PBEsol predicts that NaMgAuF6 [P312] has a ΔE_f of -2.11 eV per atom.

r²SCAN predicts that Zn₅Mn [Cmmm] has a net spin moment of 0.55 μB per atom.

vdW-DF-cx predicts that IrAgNiCo [Pmm2] (-1% uniaxial strain along [010]) has a density of states N(E) averaged over approximately E_F ± 0.2 eV of 1.436 states/eV per atom, an average v_F of 1.955 10⁵ m/s, a spin polarization near the Fermi level of -40.86 % and a maximum spin magnetic moment on a single atom of 1.609 Bohr magnetons.

r²SCAN predicts that RhTeS₂ [C2/m] (+0.8% biaxial strain in the (001) plane) has a frequency of the lowest Γ-point optical mode (negative values denote imaginary frequencies) of 51.17 cm-1.

PBEsol gives Rh₂BaGeAs [I4mm] (+3% biaxial strain in the (001) plane) a cell volume per atom of 21.2 A^3/atom.

PET-OMAD-S+D3(BJ) (machine-learned potential) gives Sb₃GaSeS₃Te₂ [Cm] (remark: doubtful: this method may have relaxed the cell to another structure than the given one) a cell volume per atom of 23.7 A^3/atom.

PET-OMAD-S (machine-learned potential) predicts that HgBaKAs [F4̄3m] has a frequency of the lowest Γ-point optical mode (negative values denote imaginary frequencies) of 48.31 cm-1.

PBEsol gives CoB [P6₃/mmc] a bulk modulus K of 303 GPa.